## reaction Ru(EtCp)(dmpd)* → Ru(EtCp)* + dmpd* on Ru(10-15) precovered with 1.2 dmpd per nm², 1.69 nm² cell, dmpd: 2,4-dimethylpentadienyl
harmonic transition-state theory on RPBE//rev-vdW-DF2 results
remark: may be too fast, as any rise to the separated fragments isn't counted; the reactant is unbound in this method, so this means little
log10 of the forward rate coefficient in s⁻¹ at 200 °C: 10.9
log10 of the forward rate coefficient in s⁻¹ at 300 °C: 11.3
log10 of the forward rate coefficient in s⁻¹ at 400 °C: 11.6

## reaction Ir(hfac)(CO)2* + H* → Ir(CO)2* + Hhfac* on Ir(211) precovered with 5.5 H per nm², 1.82 nm² cell, Hhfac: hexafluoroacetylacetone (enol), hfac: hexafluoroacetylacetonate
harmonic transition-state theory on rev-vdW-DF2 results
remark: this method missed its lab check on clean surfaces' barriers; may be too fast, as any rise to the separated fragments isn't counted
log₁₀(k1/s⁻¹), forward step, per site with θ = 1 for each adsorbed reactant, T = 200 °C: 5.7
log₁₀(k1/s⁻¹), forward step, per site with θ = 1 for each adsorbed reactant, T = 300 °C: 7.0
log₁₀(k1/s⁻¹), forward step, per site with θ = 1 for each adsorbed reactant, T = 400 °C: 7.9

## reaction Rh(MeCp)(chd)* → Rh(MeCp)* + chd* on Rh(211) precovered with 11.2 H per nm², 1.78 nm² cell, chd: 1,3-cyclohexadiene
harmonic transition-state theory on optB88-vdW//rev-vdW-DF2 results
remark: the same calculation in rev-vdW-DF2 missed its lab check on clean surfaces' barriers; an adsorbate's ring lies on the surface, and has nearly left its metal; DFT didn't follow the whole path; an earlier saddle may be higher; may be too fast, as any rise to the separated fragments isn't counted
log10 of the forward rate coefficient in s⁻¹ at 200 °C: 3.7
log10 of the forward rate coefficient in s⁻¹ at 300 °C: 5.2
log10 of the forward rate coefficient in s⁻¹ at 400 °C: 6.3

## reaction MoCp(CO)2(NO)* → MoCp(CO)(NO)* + CO* on Mo(111)
harmonic transition-state theory on r2SCAN+rVV10//rev-vdW-DF2 results
remark: the same calculation in rev-vdW-DF2 missed its lab check on barriers; an adsorbate's ring lies on the surface, and has nearly left its metal; it probably has a faster way to split
log10 of the forward rate coefficient in s⁻¹ at 200 °C: 11.8
log10 of the forward rate coefficient in s⁻¹ at 300 °C: 12.0
log10 of the forward rate coefficient in s⁻¹ at 400 °C: 12.2

## reaction Al(CH3CH(CH2)CH3)3* → Al(CH3CH(CH2)CH3)2* + CH3CH(CH2)CH3* on Al-terminated RuAl(100) precovered with 6.2 CO per nm², 1.61 nm² cell
harmonic transition-state theory on r2SCAN+rVV10//rev-vdW-DF2 results
remark: the same calculation in rev-vdW-DF2 missed its lab check on clean surfaces' barriers; the layer rearranges into a higher form than its reference, and a lower one may exist; an adsorbed state may be short-lived; the barrier may be far too high, as the path may not begin at the reactant's lowest pose; only an estimate, as no saddle converged; may be too fast, as any rise to the separated fragments isn't counted
log10 of the forward rate coefficient in s⁻¹ at 200 °C: -1.7
log10 of the forward rate coefficient in s⁻¹ at 300 °C: 0.9
log10 of the forward rate coefficient in s⁻¹ at 400 °C: 2.7